| Formula | Symmetry | Theory | Mass density [g/cm^3] | Mean distance to the closest neighbouring atom [Å] | Lattice parameter along the a axis [Å] | Mean Mg–neighbor distance (16 nearest neighbors) [Å] | Mean Cd–neighbor distance (16 nearest neighbors) [Å] |
|---|---|---|---|---|---|---|---|
| Mg₃CdTa₄Cu₁₆ | P4̄3m | DFT-r2SCAN | 9.798 | 2.563 | 6.885 | 2.881 | 2.904 |